DFT results

intermetallic Zr6PdIn(100) (I4/mmm, No. 139) (slab thickness = 4.4 Å) was studied in DFT-PBEsol, where its work function equals 3.92 eV.